Computed values

1. SnGe [P-3m1]: WC C13 29.89 GPa, C33 101.3 GPa, C44 21.20 GPa, Poisson's ratio (Voigt–Reuss–Hill average) 0.305, Vickers hardness (empirical model) 3.320 GPa, aggregate compressional wave velocity VP 3.809 km/s
2. AuCuAl₄ [Cccm], uniaxially strained by +2.4% along [100], zero transverse strain: MACE-MPA-0 (machine-learned potential) ΔE vs. the undeformed cell 4.628 meV per atom, σ_uniaxial (tensile > 0) 3.610 GPa